Calculated properties

formula & method & remark & result \\
\hline
single Ti adatom on 1.5% biaxially tensile-strained Au(111) & transition-state theory on r2SCAN+rVV10 & not checked against measurements; the prefactor is assumed, and may be tenfold off & rate per path of exchange with a surface atom (25 °C) 1.6e+08 s⁻¹; rate per path of exchange with a surface atom (100 °C) 1.2e+09 s⁻¹; rate per path of exchange with a surface atom (250 °C) 1.2e+10 s⁻¹; rate per path of exchange with a surface atom (400 °C) 4.2e+10 s⁻¹ \\
single W adatom on the Mo(110) surface alloy with 25 at.% Ir in the outermost layer & transition-state theory on PBEsol with r2SCAN+rVV10's prefactor & not checked against measurements; the added element's arrangement is assumed; the prefactor is assumed, and may be tenfold off & rate per path of exchange with a surface atom (25 °C) 2.4e-16 s⁻¹; rate per path of exchange with a surface atom (100 °C) 1e-10 s⁻¹; rate per path of exchange with a surface atom (250 °C) 0.00027 s⁻¹; rate per path of exchange with a surface atom (400 °C) 1.0 s⁻¹ \\
a single Ta adatom on Al(111) under 3% of biaxial tension & transition-state theory on RPBE & not checked against measurements; the prefactor is assumed, and may be tenfold off & rate per path of exchange with a surface atom (25 °C) 1.3e+11 s⁻¹; rate per path of exchange with a surface atom (100 °C) 3.6e+11 s⁻¹ \\
single Co adatom on the Ta(110) surface alloy with 25 at.% Sb in the outermost layer & transition-state theory on RPBE with r2SCAN+rVV10's prefactor & not checked against measurements; the adatom is metastable, as it's lower once it enters or rearranges the surface; the adatom is partly embedded, or the surface buckles under it; functionals disagree on its spin; the added element's arrangement is assumed; the prefactor is assumed, and may be tenfold off & rate per path of exchange with a surface atom (25 °C) 1.7e+09 s⁻¹; rate per path of exchange with a surface atom (100 °C) 8.5e+09 s⁻¹; rate per path of exchange with a surface atom (250 °C) 5.2e+10 s⁻¹; rate per path of exchange with a surface atom (400 °C) 1.4e+11 s⁻¹ \\
Os adatom on Fe(100) & transition-state theory on RPBE & the same calculation in r2SCAN+rVV10 missed its lab check on barriers; the prefactor is assumed, and may be tenfold off & rate per path of exchange with a surface atom (25 °C) 0.047 s⁻¹; rate per path of exchange with a surface atom (100 °C) 28 s⁻¹; rate per path of exchange with a surface atom (250 °C) 40000 s⁻¹; rate per path of exchange with a surface atom (400 °C) 2.3e+06 s⁻¹ \\
a single W adatom on Ag(100) & transition-state theory on r2SCAN+rVV10 & this method missed its lab check on barriers; the prefactor is assumed, and may be tenfold off & rate per path of exchange with a surface atom (25 °C) 9500 s⁻¹; rate per path of exchange with a surface atom (100 °C) 460000 s⁻¹; rate per path of exchange with a surface atom (250 °C) 3.8e+07 s⁻¹; rate per path of exchange with a surface atom (400 °C) 4.4e+08 s⁻¹ \\
Si adatom on W(211) & transition-state theory on r2SCAN+rVV10 with PBEsol's prefactor & this method missed its lab check on barriers; the program warned about an electronic state; the slab's magnetism may be an artefact; the prefactor is assumed, and may be tenfold off & rate per path of exchange with a surface atom (25 °C) 1.2e-29 s⁻¹; rate per path of exchange with a surface atom (100 °C) 2.7e-21 s⁻¹; rate per path of exchange with a surface atom (250 °C) 9.4e-12 s⁻¹; rate per path of exchange with a surface atom (400 °C) 1.8e-06 s⁻¹ \\
single W adatom on 1 ML pseudomorphic Ru/Pt(111) & transition-state theory on r2SCAN+rVV10 & not checked against measurements; the adatom is metastable, as it's lower once it enters or rearranges the surface; the program warned about an electronic state; the slab's magnetism may be an artefact; the added element's arrangement is assumed; the prefactor is assumed, and may be tenfold off & rate per path of exchange with a surface atom (25 °C) 7.0 s⁻¹; rate per path of exchange with a surface atom (100 °C) 2200 s⁻¹; rate per path of exchange with a surface atom (250 °C) 1.7e+06 s⁻¹; rate per path of exchange with a surface atom (400 °C) 7.1e+07 s⁻¹ \\
Pt adatom on Ni(100) & transition-state theory on r2SCAN+rVV10 with RPBE's prefactor & this method missed its lab check on barriers; the prefactor is assumed, and may be tenfold off & rate per path of exchange with a surface atom (25 °C) 4.1e-08 s⁻¹; rate per path of exchange with a surface atom (100 °C) 0.00038 s⁻¹; rate per path of exchange with a surface atom (250 °C) 13 s⁻¹; rate per path of exchange with a surface atom (400 °C) 4100 s⁻¹ \\
single W adatom on the Cu(111) surface alloy with 25 at.% Ga in the outermost layer & transition-state theory on RPBE with r2SCAN+rVV10's prefactor & not checked against measurements; functionals disagree on its spin; the added element's arrangement is assumed; the prefactor is assumed, and may be tenfold off & rate per path of exchange with a surface atom (25 °C) 54000 s⁻¹; rate per path of exchange with a surface atom (100 °C) 1.6e+06 s⁻¹; rate per path of exchange with a surface atom (250 °C) 7.7e+07 s⁻¹; rate per path of exchange with a surface atom (400 °C) 6.6e+08 s⁻¹ \\